First-principles data

Calculations on the gas-phase dissociation Co(NH2)(cod)⁺ → Co(NH2)⁺ + cod (cod: 1,5-cyclooctadiene) with ωB97M-V//ωB97X-D3(BJ) (remark: not checked against measurements) yield a 0 K dissociation energy of 3.25 eV.

Calculations on the gas-phase dissociation MnCp(CO)2(NCMe)⁻ (in loosely held pieces) → MnCp(CO)2⁻ + MeCN (NCMe: acetonitrile) with ωB97M-V//ωB97X-D3(BJ) (remark: not checked against measurements; the double hybrid and the other functionals disagree; the ion may have a lower form) yield a 0 K dissociation energy of 0.52 eV.

Calculations on the gas-phase dissociation Te(tBu)Cl⁺ → TeCl⁺ + tBu with ωB97M-V//ωB97X-D3(BJ) (remark: not checked against measurements) yield a 0 K dissociation energy of 2.95 eV.

Calculations on gas-phase OAc elimination from La(OAc)$_{3}$⁻ yielding La(OAc)$_{2}$⁻ with ωB97M-V//ωB97X-D3(BJ) (remark: not checked against measurements; the ion is at best metastable) yield a 0 K dissociation energy of 5.52 eV.

With ωB97M-V//ωB97X-D3(BJ), we obtain for the gas-phase dissociation CoH(iPr-amd)⁺ → Co(iPr-amd) + H⁺ (iPr-amd: N,N'-diisopropylacetamidinato) (remark: not checked against measurements; a ground state's spin is unsure) a 0 K dissociation energy of 9.23 eV.

Calculations on the gas-phase dissociation RhCp(vtms)(CO)⁺ → Rh(vtms)(CO)⁺ (rearranged) + Cp (vtms: vinyltrimethylsilane) with ωB97M-V//ωB97X-D3(BJ) (remark: not checked against measurements) yield a 0 K dissociation energy of 3.13 eV.

Calculations on the gas-phase dissociation LaCp2(SiH3)⁻ → LaCp(SiH3) + Cp⁻ with ωB97M-V//ωB97X-D3(BJ) (remark: not checked against measurements) yield a 0 K dissociation energy of 3.44 eV.

With ωB97M-V//ωB97X-D3(BJ), we obtain for the gas-phase dissociation La(NMe2)2(OH)⁺ → La(NMe2)2⁺ + OH (remark: not checked against measurements) a 0 K dissociation energy of 3.26 eV.

With ωB97M-V//ωB97X-D3(BJ), we obtain for the gas-phase dissociation IrCp(CO)(thf)⁺ → Ir(CO)(thf) + Cp⁺ (thf: tetrahydrofuran) (remark: not checked against measurements) a 0 K dissociation energy of 5.38 eV.

Calculations on the gas-phase dissociation NbF5(NCMe)⁻ (in loosely held pieces) → NbF4(NCMe)⁻ (rearranged) + F (NCMe: acetonitrile) with ωB97M-V//ωB97X-D3(BJ) (remark: not checked against measurements; the ion may have a lower form) yield a 0 K dissociation energy of 4.73 eV.

Calculations on the gas-phase dissociation TiH(vinyl)3⁺ (rearranged) → Ti(vinyl)3⁺ + H with ωB97M-V//ωB97X-D3(BJ) (remark: not checked against measurements) yield a 0 K dissociation energy of 3.02 eV.

With ωB97M-V//ωB97X-D3(BJ), we obtain for the gas-phase dissociation YCl3(NCMe)⁻ (rearranged) → YCl2(NCMe)⁻ (rearranged) + Cl (NCMe: acetonitrile) (remark: not checked against measurements) a 0 K dissociation energy of 3.12 eV.